[LC-ωPBE-D3(BJ)/SMD//B3LYP-D4] the aqueous oxidation of the Si-C bond of Si(OH)F2-CH2SiH3 (a cluster model of SiC or SiCO) by HO2⁻, 3 further explicit waters, etchant at 1 mol/L, multistep oxidation (remark: this method missed its lab check): Gibbs free energy of association of the separated reactants into the reactant complex at 25 °C = -22.1 kJ mol⁻¹, relative Gibbs energy of TS1 (Si-O formation, 25 °C, separated reactants taken as zero) = 17.5 kJ mol⁻¹, free energy of the adduct intermediate relative to the isolated reactants at 25 °C = -15.5 kJ mol⁻¹, Gibbs energy of the second transition state relative to the separated reactants (C-O forms, Si-C breaks and O-O breaks, 25 °C) = 119.3 kJ/mol, G_rel of the product complex (25 °C, reference: infinitely separated reactants) = -341.9 kJ mol⁻¹
[r²SCAN ΔSCF on r²SCAN+rVV10 geometries] (111) surface of iridium with 25% of its fcc hollows occupied by oxygen in a 2×2 superstructure, Si atom (in Br2Si; bonded to 2 Br, and to O and Ir of the surface) of reacted SiBr4 (split into Br2Si (on Ir and O) and 2 × Br (on Ir)), coverage 0.98 per nm² (remark: not checked against measurements; other products may be lower): Si 2p3/2 BE shift from Si with 4 bonded Br neighbors in SiBr4 vapor (WF of the adsorbate-free surface added) = -3.37 eV, silicon 2p3/2 chemical shift (initial-state part, relative to silicon bonded to 4 Br in SiBr4 vapour, after adding the work function of the surface without adsorbates) = -1.11 eV, final-state (FS) term of the Si 2p3/2 CLS (ref. Si bound to 4 Br in SiBr4 gas, adsorbate-free surface WF added) = -2.26 eV
[r²SCAN+rVV10 with HSE06 band edges] cubic Al4Sb3As in P-43m, Sc substitutional on Al, an ordered alloy: only stable charge state = 0.00 e
[HSE06 on r²SCAN geometries] In-Ga-Zn oxide (amorphous, 3:2:1 metal atomic ratio), O atom (bonded to 1 In and 2 Ga; 2.99 Å from the defect) at an O vacancy with two H 2.1 and 4.1 Å away (charge +2; as one H on metal and a hydroxyl; the missing O was bonded to 1 In and 2 Ga; the metals nearest to the vacant site are Ga at 2.4 Å, In at 2.5 Å, Ga at 2.6 Å, In at 3.2 Å and In at 3.3 Å) (remark: such values missed their lab check; a learned potential made the glass): C_Q(¹⁷O) = 5.78 MHz